First-principles data

[r²SCAN] Ti3Mo3Co7 (No. 160), (11-20) plane strained biaxially by +1.5%: strain normal to the (11-20) plane = -1.060 %
[GGA-PBEsol] CsTe2O6 (No. 166), (11-20) plane strained biaxially by +2%: strain normal to the (11-20) plane = -1.076 %
[GGA-PBEsol] alpha-quartz SiO2 (P3221), +1.5% biaxial strain in the (11-20) plane: strain normal to the (11-20) plane = -0.058 %
[GGA-PBEsol] Ge3Si2C (No. 156), (11-20) plane strained biaxially by +2%: strain normal to the (11-20) plane = -1.144 %
[GGA-PBE] Ta2W3MoN6 (No. 156), (11-20) plane strained biaxially by +1%: strain normal to the (11-20) plane = -1.373 %
[GGA-PBEsol] 6H-SiC, (11-20) plane strained biaxially by +1.2%: strain normal to the (11-20) plane = -0.387 %
[r²SCAN] ordered Sn0.5Ge2.5N4 (No. 166), (11-20) plane strained biaxially by -2.4%: strain normal to the (11-20) plane = 1.246 %
[GGA-PBEsol] Mg2CdZn3Se6 (No. 156), (11-20) plane strained biaxially by -1%: strain normal to the (11-20) plane = 1.037 %
[GGA-PBEsol] HfTi2N3 (P-3m1), -1.6% biaxial strain in the (11-20) plane: strain normal to the (11-20) plane = 1.047 %
[GGA-PBE] Zn3SSeTe (No. 156), (11-20) plane strained biaxially by -1.5%: strain normal to the (11-20) plane = 1.258 %
[GGA-PBE] PdNiSi (No. 189), (11-20) plane strained biaxially by +2%: strain normal to the (11-20) plane = -2.333 %
[r²SCAN] ordered Ga0.375Al0.625As (No. 156), (11-20) plane strained biaxially by +1.2%: strain normal to the (11-20) plane = -0.649 %
[GGA-PBEsol] 4H-BaMnO3 (P63/mmc), -1.5% biaxial strain in the (11-20) plane (remark: not the ground state): strain normal to the (11-20) plane = 1.016 %
[GGA-PBE] InAlPSb (No. 156), (11-20) plane strained biaxially by -2%: strain normal to the (11-20) plane = 1.630 %
[GGA-PBE] Mg17La2 (P63/mmc), -3% biaxial strain in the (11-20) plane: strain normal to the (11-20) plane = 1.677 %
[GGA-PBEsol] PbSn2SSe2 (P-3m1), -2.4% biaxial strain in the (11-20) plane: strain normal to the (11-20) plane = 1.893 %
[GGA-PBEsol] MoW2N3 (P-62c), +2% biaxial strain in the (11-20) plane: strain normal to the (11-20) plane = -1.349 %
[GGA-PBE] ordered Hf0.5Zr0.5N (No. 187), (11-20) plane strained biaxially by -3%: strain normal to the (11-20) plane = 1.787 %
[GGA-PBE] Tl9Sb2AsS9 (P3m1), +3% biaxial strain in the (11-20) plane: strain normal to the (11-20) plane = -1.684 %
[GGA-PBE] Cd4Hg2SSe5 (P3m1), +0.8% biaxial strain in the (11-20) plane: strain normal to the (11-20) plane = -0.861 %
[PBE+D3(BJ)] trigonal Se, (11-20) plane strained biaxially by -2%: strain normal to the (11-20) plane = 2.247 %
[GGA-PBE] ordered AlAs0.5Sb0.5 (No. 160), (11-20) plane strained biaxially by +1%: strain normal to the (11-20) plane = -0.563 %
[GGA-PBEsol] ordered Ge0.5Si0.5C (No. 160), (11-20) plane strained biaxially by +1%: strain normal to the (11-20) plane = -0.310 %
[GGA-PBE] B2NP (No. 156), (11-20) plane strained biaxially by -1%: strain normal to the (11-20) plane = 0.340 %
[GGA-PBEsol] ordered In0.5Al0.5P (No. 156), (11-20) plane strained biaxially by -1%: strain normal to the (11-20) plane = 0.776 %
[GGA-PBEsol] ordered InP0.4As0.6 (No. 160), (11-20) plane strained biaxially by +1.5%: strain normal to the (11-20) plane = -1.033 %
[PBE+D3(BJ)] trigonal Te (P3121), -0.75% biaxial strain in the (11-20) plane: strain normal to the (11-20) plane = 0.614 %
[rev-vdW-DF2] rhombohedral Pb3P2O8, (11-20) plane strained biaxially by +1%: strain normal to the (11-20) plane = -1.111 %
[DFT-LDA] Cd5ZnTe6 (P3m1), +1.5% biaxial strain in the (11-20) plane: strain normal to the (11-20) plane = -1.441 %
[GGA-PBEsol] wurtzite CdSe (P63mc), +0.8% biaxial strain in the (11-20) plane: strain normal to the (11-20) plane = -0.886 %
[r²SCAN] NbCrAlC (No. 187), (11-20) plane strained biaxially by +0.8%: strain normal to the (11-20) plane = -0.480 %
[GGA-PBEsol] Mg2ZnO3 (P-3m1), +0.5% biaxial strain in the (11-20) plane: strain normal to the (11-20) plane = -0.288 %